Computed values

Crystal; Case; Functional; Remark; Result
one Re atom on unsupported 1T-PtSe2 monolayer with one missing Pt atom; relaxed adsorption geometry, approach from above; r2SCAN+rVV10; this method missed its lab check; Δz from the sheet mid-plane (positive upward) 2.39 angstrom
one F atom on free-standing monolayer h-BN with a Stone-Wales defect; the relaxed defect's two sides differ, and one is called the upper, where it lands from above; r2SCAN+rVV10; the atom heals the defect; "z − z_mid (height above the sheet's mid-plane) 1.99 angstrom; F Bader charge -0.85 e; PAW-sphere magnetic moment of F 0.06 Bohr magnetons; minimum guest-to-sheet fluorine–boron distance r_min 1.37 angstrom; maximum atomic displacement in the sheet 1.63 angstrom; total magnetization 1 Bohr magnetons"
single Ti atom on free-standing 1L 1H-MoS2 with one S vacancy in the upper face at ε = +2% (biaxial tension); relaxed adsorption geometry, approach from above; r2SCAN+rVV10; this method missed its lab check; Δz from the sheet mid-plane (positive upward) 1.83 angstrom
Pb/1T-HfSe2 monolayer with one upper-face Se monovacancy (one Pb atom, no substrate); as adsorbed, bottom-side approach; r2SCAN+rVV10; this method missed its lab check; Δz from the sheet mid-plane (positive upward) -3.22 angstrom